Calculated properties

When RuMgP (Pnma, no. 62) (ion: Mg, by: vacancy, directions: 1) is calculated with a learned potential (on structures that it relaxed and DFT didn't), the E<sub>m</sub>(V_Mg) along the lowest-barrier path (MLIP) is 0.77 eV.